DFT results

Rb2SiOS2 (C2/m) was studied in r2SCAN+rVV10 shifted to the HSE06 gap, where its absorption threshold for vertical transitions at α = 1 μm⁻¹ equals 4.93 eV, its calculated blueshift of the absorption onset from the bandgap equals 0.35 eV, its absorption threshold for vertical transitions at α = 10 μm⁻¹ equals 5.24 eV, its direct optical absorption coefficient α at λ = 589 nm equals 0.00 per μm and its limiting efficiency of a 0.5-micrometre-thick solar cell based on the direct absorption spectrum equals 0.0 %.
BaMn(PO₄)₂ (P3̄, no. 147) was studied in r2SCAN+U shifted to the HSE06 gap, where its absorption threshold for vertical transitions at α = 1 μm⁻¹ equals 3.72 eV, its calculated blueshift of the absorption onset from the bandgap equals 0.12 eV, its absorption threshold for vertical transitions at α = 10 μm⁻¹ equals 3.73 eV, its direct optical absorption coefficient α at λ = 589 nm equals 0.00 per μm and its limiting efficiency of a 0.5-micrometre-thick solar cell based on the direct absorption spectrum equals 0.5 %.
K₂Na₂Sb₂F₁₀·3H₂O (Cmcm, no. 63) was studied in r2SCAN shifted to the HSE06 gap, where its absorption threshold for vertical transitions at α = 1 μm⁻¹ equals 6.20 eV, its calculated blueshift of the absorption onset from the bandgap equals 0.14 eV, its absorption threshold for vertical transitions at α = 10 μm⁻¹ equals 6.31 eV, its direct optical absorption coefficient α at λ = 589 nm equals 0.00 per μm and its limiting efficiency of a 0.5-micrometre-thick solar cell based on the direct absorption spectrum equals 0.0 %.
CdIn₆Br₈ (R3̄, no. 148) was studied in r2SCAN+rVV10 shifted to the HSE06 gap, where its absorption threshold for vertical transitions at α = 1 μm⁻¹ equals 2.90 eV, its calculated blueshift of the absorption onset from the bandgap equals 0.10 eV, its absorption threshold for vertical transitions at α = 10 μm⁻¹ equals 3.29 eV, its direct optical absorption coefficient α at λ = 589 nm equals 0.00 per μm and its limiting efficiency of a 0.5-micrometre-thick solar cell based on the direct absorption spectrum equals 5.6 %.
FrTbO2 (P63/mmc) was studied in r2SCAN shifted to the HSE06 gap (remark: 4f levels left out), where its absorption threshold for vertical transitions at α = 1 μm⁻¹ equals 4.28 eV, its calculated blueshift of the absorption onset from the bandgap equals 0.33 eV, its absorption threshold for vertical transitions at α = 10 μm⁻¹ equals 5.33 eV, its direct optical absorption coefficient α at λ = 589 nm equals 0.00 per μm and its limiting efficiency of a 0.5-micrometre-thick solar cell based on the direct absorption spectrum equals 0.0 %.
K3Sm2DyS6 (C2/m) was studied in r2SCAN+rVV10 shifted to the HSE06 gap (remark: 4f levels left out), where its absorption threshold for vertical transitions at α = 1 μm⁻¹ equals 3.76 eV, its calculated blueshift of the absorption onset from the bandgap equals 0.59 eV, its absorption threshold for vertical transitions at α = 10 μm⁻¹ equals 3.86 eV, its direct optical absorption coefficient α at λ = 589 nm equals 0.00 per μm and its limiting efficiency of a 0.5-micrometre-thick solar cell based on the direct absorption spectrum equals 0.3 %.
Within r2SCAN+rVV10 shifted to the HSE06 gap, Ba₃Sc₂O₅Br₂ (I4/mmm, no. 139) is found to have an absorption threshold for vertical transitions at α = 1 μm⁻¹ of 5.48 eV, a calculated blueshift of the absorption onset from the bandgap of 0.24 eV, an absorption threshold for vertical transitions at α = 10 μm⁻¹ of 5.99 eV, a direct optical absorption coefficient α at λ = 589 nm of 0.00 per μm and a limiting efficiency of a 0.5-micrometre-thick solar cell based on the direct absorption spectrum of 0.0 %.
Within r2SCAN+rVV10 shifted to the HSE06 gap, RbBrCl₆ (C2/m, no. 12) is found to have an absorption threshold for vertical transitions at α = 1 μm⁻¹ of 3.18 eV, a calculated blueshift of the absorption onset from the bandgap of 0.01 eV, an absorption threshold for vertical transitions at α = 10 μm⁻¹ of 3.27 eV, a direct optical absorption coefficient α at λ = 589 nm of 0.00 per μm and a limiting efficiency of a 0.5-micrometre-thick solar cell based on the direct absorption spectrum of 2.9 %.